DFT results

* W3VS7Se (P3m1), neutral tungsten vacancy (site 3 of 3), 36-atom supercell: rVV10 density of states within about 0.4 eV of the Fermi level 0.321 states/eV per atom, spin polarisation near the Fermi level -14.92 %, net spin moment of the cell 2.57 μB, largest spin moment on one atom 0.778 μB
* Mo9NiSi6 (C2): PBEsol density of states within about 0.4 eV of the Fermi level 0.618 states/eV per atom
* VHf4TaC6 (P1), neutral carbon vacancy (next to 4 Hf and 2 V), 36-atom supercell: HSE06 density of states within about 0.4 eV of the Fermi level 0.200 states/eV per atom
* Mn2Ni3Ge (R-3m): PBEsol density of states within about 0.4 eV of the Fermi level 0.688 states/eV per atom, spin polarisation near the Fermi level -20.77 %, largest spin moment on one atom 3.584 μB
* Hf3VN4 (R-3m): LDA density of states within about 0.4 eV of the Fermi level 0.439 states/eV per atom
* Hf4SSe6Te (P3m1), substitutional iodine on the selenium site (site 6 of 6), site fraction 1/24: LDA density of states within about 0.4 eV of the Fermi level 0.223 states/eV per atom
* TaNbSi3C5 (P3m1), neutral tantalum-on-niobium antisite, 40-atom supercell: PBEsol density of states within about 0.4 eV of the Fermi level 0.333 states/eV per atom
* Ti6In2N (P-3m1), neutral O interstitial, 27-atom cell: r²SCAN+D3(BJ)-ATM density of states within about 0.4 eV of the Fermi level 0.949 states/eV per atom